With B2GP-PLYP-D3(BJ)//ωB97X-D3(BJ), we obtain for the gas-phase dissociation CuF(vtms) → CuF + SiMe3(vinyl) (vtms: vinyltrimethylsilane) (remark: not checked against measurements) a dissociation energy at 0 K of 2.14 eV.

Calculations on the gas-phase dissociation SnCl2(C2H4) → SnCl2 + C2H4 with ωB97M-V//ωB97X-D3(BJ) (remark: not checked against measurements) yield a dissociation energy at 0 K of 0.34 eV.

Calculations on the dissociation of gaseous ScO(OH) into ScO and OH with CCSD(T)//ωB97X-D3(BJ) (remark: not checked against measurements) yield a dissociation energy at 0 K of 4.77 eV.

With B2GP-PLYP-D3(BJ)//ωB97X-D3(BJ), we obtain for the gas-phase dissociation Al(tBu) → Al + tBu (remark: not checked against measurements) a dissociation energy at 0 K of 2.43 eV.

Calculations on the gas-phase dissociation MgEt2 → MgEt + C2H5 with r²SCAN-D4//ωB97X-D3(BJ) (remark: not checked against measurements) yield a dissociation energy at 0 K of 2.02 eV.

With B2GP-PLYP-D3(BJ)//ωB97X-D3(BJ), we obtain for the gas-phase dissociation Ta(NtBu)(NMe2)3 → Ta(NMe2)3 + NtBu (remark: not checked against measurements) a dissociation energy at 0 K of 6.42 eV.

Calculations on the removal of one bromine atom from an isolated SnH2Br2 molecule to leave SnH2Br with CCSD(T)//ωB97X-D3(BJ) (remark: not checked against measurements) yield a dissociation energy at 0 K of 3.31 eV.

Calculations on the gas-phase dissociation Mo(CO)5(N2) → Mo(CO)4(N2) + CO with r²SCAN-D4//ωB97X-D3(BJ) (remark: not checked against measurements) yield a dissociation energy at 0 K of 1.71 eV.

Calculations on the gas-phase dissociation TeMe(vinyl) → TeMe + C2H3 with ωB97M-V//ωB97X-D3(BJ) (remark: not checked against measurements) yield a dissociation energy at 0 K of 2.59 eV.

With CCSD(T)//ωB97X-D3(BJ), we obtain for the gas-phase dissociation GeHMeCl2 → GeHMeCl + Cl (remark: not checked against measurements) a dissociation energy at 0 K of 4.21 eV.

Calculations on the gas-phase dissociation Mg(EtCp)2 → Mg(EtCp) + EtCp with B2GP-PLYP-D3(BJ)//ωB97X-D3(BJ) (remark: not checked against measurements) yield a dissociation energy at 0 K of 3.45 eV.

Calculations on the gas-phase dissociation AsOBr3 → AsBr3 + O with ωB97M-V//ωB97X-D3(BJ) (remark: not checked against measurements) yield a dissociation energy at 0 K of 2.91 eV.

With ωB97M-V//ωB97X-D3(BJ), we obtain for the gas-phase dissociation AlMe2(acac) → AlMe(acac) + CH3 (acac: acetylacetonato) (remark: not checked against measurements) a dissociation energy at 0 K of 3.90 eV.

With PBE0-D3(BJ)//ωB97X-D3(BJ), we obtain for the dissociation of gaseous YH2(OH) into YH2 and OH (remark: not checked against measurements) a dissociation energy at 0 K of 5.43 eV.

With PBE0-D3(BJ)//ωB97X-D3(BJ), we obtain for the gas-phase dissociation InOI → InI + O (remark: not checked against measurements) a dissociation energy at 0 K of 2.21 eV.

Calculations on the gas-phase dissociation ZnEt(NiPr2) → ZnEt + NiPr2 with PBE0-D3(BJ)//ωB97X-D3(BJ) (remark: not checked against measurements) yield a dissociation energy at 0 K of 2.90 eV.